Simulation summary

orthorhombic Y<sub>5</sub>InGa<sub>2</sub> (space group Fmmm, #69), indium-site thallium, 1 out of 4 | PBEsol | density of states N(E) averaged over approximately E<sub>F</sub> ± 0.4 eV: 1.034 states/eV per atom
hexagonal Ti<sub>4</sub>AuC<sub>2</sub>As (space group P-6m2, #187), neutral missing carbon atom, 32-atom cell, μ<sub>i</sub> = μ<sub>i</sub>(pure element) | PET-OMat-S (machine-learned potential) | energy of formation: 2.73 eV
monoclinic Y<sub>3</sub>Sc<sub>2</sub>AlN<sub>6</sub> (010) surface (space group C2/m, #12), film thickness 4.9 Å | r²SCAN | γ<sub>surf</sub>: 2.79 J/m²
orthorhombic BeSiN2 (space group Pna21), Pd substituting for Si, 1 in 16 | optB86b-vdW | total spin magnetic moment of the cell: 1.999 μB | largest single-site spin moment (m<sub>max</sub>): 0.747 μB
cubic ordered Mg<sub>0.5</sub>Zn<sub>0.5</sub>Sc (110) surface (space group Fm-3m, #225), film thickness 7.3 Å | BLYP | density of states N(E) averaged over approximately E<sub>F</sub> ± 0.2 eV: 1.366 states/eV per atom
cubic Mn<sub>6</sub>FeGaN<sub>2</sub> (space group Fm-3m, #225), nitrogen-site phosphorus, 1 out of 8 | r²SCAN | energy of substitution: 2.63 eV
Pb<sub>3</sub>S<sub>2</sub>Br<sub>2</sub>, (001)-oriented film, thickness t ≈ 8 Å (ordered-cell indices), Cl substitution at the outermost Br sites | PBEsol | VBM depth below vacuum: 5.45 eV
tetragonal Ru<sub>2</sub>CuAl<sub>3</sub> (space group P4/mmm, #123), neutral interstitial oxygen, 24-atom supercell | PBEsol (remark: doubtful) | density of states N(E) averaged over approximately E<sub>F</sub> ± 0.4 eV: 0.362 states/eV per atom
monoclinic V<sub>8</sub>Mo<sub>4</sub>Cr (100) surface (space group C2/m, #12), film thickness 8.5 Å | WC (remark: doubtful: it includes the strain energy of another functional's geometry) | γ<sub>surf</sub>: 3.40 J/m²
tetragonal BaMgAu<sub>2</sub>Ga (space group I-4m2, #119) | mBEEF | density of states N(E) averaged over approximately E<sub>F</sub> ± 0.4 eV: 0.505 states/eV per atom
La8Ge5Sb (space group I-4) | PBEsol | density of states N(E) averaged over approximately E<sub>F</sub> ± 0.4 eV: 0.647 states/eV per atom
orthorhombic ordered Ba<sub>3</sub>Al<sub>1.5</sub>In<sub>0.5</sub>O<sub>6</sub> (space group Amm2, #38) | r2SCANh (remark: doubtful: it includes the strain energy of another functional's geometry) | energy of mixing ΔE<sub>mix</sub> (reference states: Ba<sub>3</sub>In<sub>2</sub>O<sub>6</sub> and Ba<sub>3</sub>Al<sub>2</sub>O<sub>6</sub>, both in space group I4/mmm): 3.299 meV atom⁻¹
PtSiS3 (space group C2/m) | r2SCAN+rVV10 | mass density: 5.087 g cm⁻³ | mean distance to the closest neighbouring atom: 2.182 angstrom | length of lattice vector a: 14.08 angstrom | cell parameter along the b axis: 3.434 angstrom | c: 9.147 angstrom | β (conventional cell): 109.5 deg
orthorhombic TiV<sub>2</sub>Mn (100) surface (space group Immm, #71), film thickness 7.3 Å | BEEF-vdW | work function φ: 3.78 eV
monoclinic LaY<sub>4</sub>As<sub>5</sub> (100) surface (space group C2/m, #12), film thickness 11.9 Å | rMS-RPBEl | CBM depth below vacuum: 3.66 eV
CuMn2S4 (space group I41/amd), Ge substituting for Mn, 1 in 8 | r²SCAN | density of states N(E) averaged over approximately E<sub>F</sub> ± 0.4 eV: 0.373 states/eV per atom | spin polarization around the Fermi energy: 75.03 % | total spin magnetic moment of the cell: 24.35 μB | largest single-site spin moment (m<sub>max</sub>): 3.677 μB